Calculated properties

Q: What does r²SCAN give for Ca1 Ni5 (space group P6/mmm)?
A: The √⟨v_F²⟩ is 3.31 10⁵ m/s and the ω_p↑² − ω_p↓² (↑ majority spin, ↓ minority spin) is 3.9 eV².

Q: What does r²SCAN give for Fe1 H2 Mn2 (space group I4/mmm)?
A: The √⟨v_F²⟩ is 1.78 10⁵ m/s.

Task: estimate the r²SCAN result for Mn1 P1 Rh3 (space group P4/nmm).
Answer: √⟨v_F²⟩ 3.71 10⁵ m/s

Task: estimate the r²SCAN result for Mo2 Ti1 (space group P3̄m1).
Answer: √⟨v_F²⟩ 4.45 10⁵ m/s